Formula & Space group & Theory & Result \\
\hline
AlZn$_{12}$Ag$_{6}$ & R$\bar{3}$ & r2SCAN & maximum ρλ over the transport axes 22.0 ×10⁻¹⁶ Ω m² \\
Cu2MnSiSe4 & Pmn21 & r2SCAN & magnitude of the Mn quadrupole coupling constant 12.8 MHz; highest-frequency Mn NQR line 3.83 MHz; EFG V$_{zz}$ (Si) 0.27 ×10²¹ V/m²; Si-site field-gradient asymmetry parameter 0.33 \\
HfPdAg & I4mm & r2SCAN & mean atomic volume 18 A^3/atom \\
CaSr$_{2}$Cl$_{6}$ & P4$_{2}$/mnm & r2SCAN + spin-orbit coupling & hole-band spin splitting 0.00 meV; valence-band linear Rashba/Dresselhaus spin-splitting coefficient 0.00 eV Å; CB spin splitting 0.00 meV; conduction-band spin-splitting coefficient α 0.00 eV Å \\
AlInSr & Pnma & r2SCAN & maximum ρλ over the transport axes 66.6 ×10⁻¹⁶ Ω m² \\
SrCu2Zn3 & P6/mmm & r2SCAN & shortest Cu–Zn distance 2.57 angstrom; shortest Sr–Cu distance 3.11 angstrom \\
Sc8SiAs3Te4 & R-3m & r2SCAN & DOS(E$_{F}$) 0.42 per eV per atom \\
FeIr3 & Pmmm & r2SCAN & EFG V$_{zz}$ (Fe) -0.64 ×10²¹ V/m²; Fe-site field-gradient asymmetry parameter 0.10 \\